Simulation summary

transition-state theory on HSE06-D3(BJ)//r2SCAN+rVV10 predicts that the reaction N-Zr(NMe2)3* + NH3 → N-Zr(NH2)(NMe2)2* + HNMe2 (co-reactant's ligand exchange; following N-H* + Zr(NMe2)4 → N-Zr(NMe2)3* + HNMe2; the grafted Zr is bonded to one NH and one NH2 of the surface) on β-Si3N4(0001) with 6.0 NH2 and 6.0 NH per nm² (1.50 nm² cell) (remark: r2SCAN+rVV10 missed its lab check on barriers) has a log k (base 10, s⁻¹) referenced to the adsorbed state, T = 300 °C of 3.9 and a log k (base 10, s⁻¹) referenced to the adsorbed state, T = 400 °C of 5.1. transition-state theory on r2SCAN+rVV10 gives the reaction O-H* + SnBr4 → O-SnBr3* + HBr (first ligand exchange) on hydroxylated α-cristobalite SiO$_{2}$(101) (single silanols, 4.9 OH/nm²) (computational cell spanning 1.63 nm^2) (remark: this method missed its lab check on barriers; the products lie above the transition state) a decadic logarithm of the unimolecular rate constant (s⁻¹) for reaction of the adsorbed complex at 300 °C of 5.5 and a decadic logarithm of the unimolecular rate constant (s⁻¹) for reaction of the adsorbed complex at 400 °C of 6.4.